Simulation summary

PET-OMat-S (machine-learned potential) gives Pt2NiAgAl6 intermetallic (#156) a bulk modulus B of 127 GPa. r2SCAN+rVV10 gives the (110) surface of RhCu5 intermetallic (#123) (3.7 Å thick) a surface energy per unit area of 2.17 J m-2. r²SCAN predicts that a neutral vacancy on the germanium sublattice (site 2 of 6) in Sn2Si5CGe6 (#1) (calculated in a cell of 28 atoms) has an average outward breathing displacement of the defect's nearest neighbours of -0.425 Å and a greatest distance moved by any host atom of 1.708 Å. LDA predicts that tungsten incorporated on the nickel sublattice in NiAl2O4 (nickel aluminum oxide) (#141) (1 of 4 replaced) (remark: doubtful: it includes the strain energy of another functional's geometry) has a substitutional energy of 1.49 eV. HSEsol gives the (010) surface of IrSbAs (#14) (9.5 Å thick) a work function of 4.97 eV. PBEsol predicts that iridium incorporated on the platinum sublattice (4-fold site) in Y2FePt3Ge4 (yttrium iron platinum germanide) (#115) (1 of 12 replaced) has a substitutional energy of 0.26 eV. PBEsol predicts that silver incorporated on the rhodium sublattice in YRhBi2 intermetallic (#12) (1 of 8 replaced) has a substitutional energy of 0.72 eV. r²SCAN gives In2GaP3 (indium gallium phosphide) (#12) a DOS within ~0.4 eV of EF of 0.462 states/eV per atom. r²SCAN predicts that nickel incorporated on the zinc sublattice (5-fold site) in Ca3Cu3Zn8 intermetallic (#12) (1 of 16 replaced) has a substitutional energy of 0.40 eV. PBEsol predicts that antimony incorporated on the germanium sublattice (site 1 of 2) in YGe2NbO8 (#119) (1 of 6 replaced) (remark: doubtful) has a M_tot per cell of 0.108 μB and a maximum spin magnetic moment on a single atom of 0.022 μB. HSE06 gives the (11-20) surface of Ag3Al (P-6m2) (7.2 Å film) a DOS within ~0.2 eV of EF of 0.230 states/eV per atom. HLE17 predicts that a neutral S-on-Al antisite in AlSnS2 (R-3m) (28-atom cell) has a DOS within ~0.4 eV of EF of 0.148 states/eV per atom. r2SCAN+D3(BJ) predicts that AlSe (aluminum selenide) (#8) has a Voigt–Reuss–Hill shear modulus of 18.67 GPa, an E_VRH of 46.57 GPa and a Poisson's ratio (Voigt–Reuss–Hill average) of 0.247. r²SCAN gives the (001) surface of rocksalt NpSe (11.4 Å thick) a maximum spin magnetic moment on a single atom of 3.896 μB. HSE06 gives the (010) surface of Pb3SnSSe3 (#8) (4.2 Å thick) an average nearest-neighbor distance of 2.737 Å, a film thickness t from the outermost nuclear positions of 2.325 Å and a minimum distance between any two atoms of 2.664 Å. r2SCAN+rVV10 gives a neutral vacancy on the nitrogen sublattice in Mn3AuN (manganese gold nitride) (#221) (pure-element reservoirs, 35-atom supercell) (remark: not the ground state; doubtful: it includes the strain energy of another functional's geometry) an E_f of 2.75 eV. TM predicts that the (110) surface of NiSbO2 (#20) (8.8 Å thick) has a DOS within ~0.2 eV of EF of 0.146 states/eV per atom, a spin polarization around the Fermi energy of -72.71 % and a maximum spin magnetic moment on a single atom of 0.946 μB. r²SCAN gives neutral gold on the gallium site (4-fold site) in Ca2MgAu4Ga3 intermetallic (#115) (calculated in a cell of 30 atoms) an average outward breathing displacement of the defect's nearest neighbours of 0.174 Å and a greatest distance moved by any host atom of 0.178 Å. PBEsol gives neutral calcium on the strontium site in SrCa2LaIr intermetallic (#123) (calculated in a cell of 30 atoms) a DOS within ~0.4 eV of EF of 0.738 states/eV per atom. PBEsol gives Ba3Sr2SnS6 (barium strontium tin sulfide) (#5) (remark: doubtful) an average electron effective mass of 0.45 m_0. MACE-MPA-0 (machine-learned potential) gives Sr2Cu3S2O3 (Imm2) an average volume per atom of 16.1 Å³ per atom. PBEsol+DMFT predicts that tungsten incorporated on the germanium sublattice in hexagonal Mn3Ge (1 of 6 replaced) has a highest long-lived on-site d-electron moment in the paramagnetic (PM) phase of 2.894 μB and a largest instantaneous d-shell magnetic moment of 3.234 μB. PBEsol gives bismuth incorporated on the tellurium sublattice (3-fold site) in In2Te3 (indium telluride) (#8) (1 of 21 replaced) a lattice constant a of 7.521 Å, a length of lattice vector b of 13.10 Å, a c-axis length of 4.330 Å, a mean distance between the dopant and its 3 nearest neighbours of 2.897 Å and a change in cell volume per atom of -0.312 %. MACE-MPA-0 (machine-learned potential) predicts that aluminum incorporated on the silicon sublattice (site 2 of 2) in W2TiSi2C5 (#156) (1 of 8 replaced) has a substitutional energy of 0.20 eV.